* Ga5Lu3O12 garnet: r2SCAN volume 11 Å³ per atom
* VZrO4 [P2/c]: r²SCAN+U volume 10 Å³ per atom